First-principles data

Q: What does r2SCAN+rVV10 give for a loss peak (mostly the O-H stretch of OH bonded to two Al; the higher in wavenumber of 2 such) in the infrared difference spectrum (after less before, reacting groups only, field normal to the surface, 20 cm-1 line width) of the step O-H* + RuCp2 → O-Ru(C5H5)* + CpH on hydroxylated α-Al2O3(0001), with 15.3 bridging OH per nm² (1.4 nm² cell) (remark: not checked against measurements; the product may have lower forms)?
A: The infrared intensity lost (per cell, as that of one line of the same height) is 25 km/mol.

Task: estimate the r2SCAN+rVV10 result for a loss peak (mostly the antisymmetric C-H stretch of CH3 bonded to Si) in the infrared difference spectrum (after less before, reacting groups only, field normal to the surface, 20 cm-1 line width) of the step O-SiMe3* + MoO2Cl2 → O-MoO2Cl* + SiMe3Cl (earlier: SiMe3(NMe2) binds at O-H and loses NMe2 as HNMe2) on α-cristobalite SiO2(101) slab bearing 4.9 single silanols (≡Si-OH) per square nanometer of surface (simulation cell of 1.6 nm²) (remark: not checked against measurements; the product may have lower forms).
Answer: infrared intensity lost (per cell, as that of one line of the same height) 16 km/mol

Task: estimate the r2SCAN+rVV10 result for a loss peak (mostly the rock of CH3 bonded to N) in the infrared difference spectrum (after less before, reacting groups only, field normal to the surface, 20 cm-1 line width) of the step N-Hf(NH2)(NMe2)2* + NH3 → N-Hf(NH2)2(NMe2)* + HNMe2 (earlier: Hf(NMe2)4 binds at N-H and loses NMe2 as HNMe2, then NH3 replaces the grafted group's NMe2 with NH2, releasing HNMe2) on β-Si3N4(0001) with 6.0 NH2 and 6.0 NH per nm² (1.5 nm² cell) (remark: not checked against measurements; the product may have lower forms).
Answer: infrared intensity lost (per cell, as that of one line of the same height) 13 km/mol

Q: What does r2SCAN+rVV10 give for a loss peak (mostly the O-H stretch of OH bonded to two Hf) in the infrared difference spectrum (after less before, reacting groups only, field normal to the surface, 20 cm-1 line width) of the step O-H* + O-Hf(OH)3* → (O)2Hf(OH)2* + H2O (earlier: HfCl4 binds at O-H and loses Cl as HCl, then H2O replaces the grafted group's Cl with OH, releasing HCl (three times)) on hydroxylated monoclinic HfO2(-111), with 2.3 terminal OH and 2.3 bridging OH per nm² (1.3 nm² cell) (remark: not checked against measurements; the product may have lower forms)?
A: The infrared intensity lost (per cell, as that of one line of the same height) is 5.5 km/mol.

Task: estimate the r2SCAN+rVV10 result for a loss peak (mostly the O-H stretch of OH bonded to Ga) in the infrared difference spectrum (after less before, reacting groups only, field normal to the surface, 20 cm-1 line width) of the step O-H* + WF6 → O-WF5* + HF on InGaZnO4 (amorphous, surface OH: 6.9 nm⁻²) (simulation cell of 1.2 nm²) (remark: not checked against measurements; one small patch, and a learned potential made the glass; the product may have lower forms).
Answer: infrared intensity lost (per cell, as that of one line of the same height) 7.9 km/mol

Q: What does r2SCAN+rVV10 give for a loss peak (mostly the umbrella of CH3 bonded to N) in the infrared difference spectrum (after less before, reacting groups only, field normal to the surface, 20 cm-1 line width) of the step NMe2* + H* → HNMe2 (earlier: HNMe2 dissociates at a bond to H) on bare Ir(111) (1.0 nm² cell) (remark: not checked against measurements; the product may have lower forms)?
A: The infrared intensity lost (per cell, as that of one line of the same height) is 1.7 km/mol.